DFT results

Q: What does r2SCAN give for rhombohedral TiSiC2 in R3m, rhombohedral (lattice fixed to that of ZrSiC2)?
A: The static dielectric constant ε_0 is 20.